Crystal	Space group	System	Theory	Mean atomic volume [Å³/atom]
Mo2 N4 Ta1 W1	P-3m1, no. 164	external pressure of 12 GPa	DFT-r2SCAN	10